First-principles data

* Ir(111) (clean surface), surface Ir atom (bonded to H and 9 Ir, and to C of the adsorbate; 0.2 Å above the adsorbate-free surface's top heavy atom) beside reacted CH2 (split into CH (on Ir) and H (on Ir)), surface concentration Γ = 0.98 nm⁻²: PBEsol ΔSCF on r2SCAN+rVV10 geometries (remark: other products may be lower) core-level Ir 4f7/2 binding energy (from the Fermi level, calibrated to one measured line) 60.81 eV, core-level Ir 4f7/2 binding-energy shift (relative to the substrate's own line) 0.00 eV